First-principles data

## Cl/Ru(0001) (single adatom)
r2SCAN+rVV10 results
closest Ru separation at the energetically most favourable adsorption site: 2.47 Å
height above the topmost atom of the clean surface at the most stable adsorption site: 1.93 Å
Bader charge at the lowest-energy site: -0.48 e
unsigned Hirshfeld spin moment of the adatom in its ground-state adsorption site: 0.00 Bohr magnetons
hcp-hollow energy minus fcc-hollow energy: 0.037 eV